diffusion of oxygen along the Σ3 (112)[1-10] symmetrical tilt grain boundary in face-centered cubic rhodium
functional: r²SCAN
remark: this method missed its lab check
segregation energy from the Rh lattice interior, most stable bulk site as reference (negative = stable segregation): -0.99 eV